compound	symmetry	case	functional	remark	CQ(¹¹B) [MHz]
boron nitride	F-43m, #216	(V_{N} + Mg_{B}) complex, charge +1, spin 1/2, about C3v symmetry, nucleus: B with 4 N at 1.55 to 1.57 Å, 2.56 Å from the atom with the most spin, mean of 3 alike	PBEsol on HSE06 geometries	the sign means little, as η is near 1	-0.38